Computed values

| crystal | case | method | remark | average effective coordination number (ECN) of calcium atoms | mean Ca–ligand bond length [angstrom] | average Bader effective charge of Ca [e] | minimum distance r_min from Ca to the O vacancy site [angstrom] | average change in host bond vectors far from the dopant sites [angstrom] |
|---|---|---|---|---|---|---|---|---|
| polar o-phase (Pca21) Hf0.5Zr0.5O2 (100) film with 6 layers of metal ions and vacuum on both sides | P ∥ c, alternating Hf/Zr planes, 1×2 supercell, unpassivated, 1 Ca_Hf + 1 V_O per 51 Å² cell, dopants in the subsurface cation layer of the face with the lower pre-doping vacuum level | r2SCAN+rVV10 | not checked against measurements; includes a move of the O vacancy to the surface | 6.4 | 2.341 | 1.59 | 3.79 | 0.03 |